DFT-r2SCAN run on Ba2PtSiO6 (P2_12_12_1) finished: magnetization M = 0.00 μB per atom
DFT-r2SCAN run on SrAl2S4 (strontium thioaluminate) (I422) finished: magnetization M = 0.00 μB per atom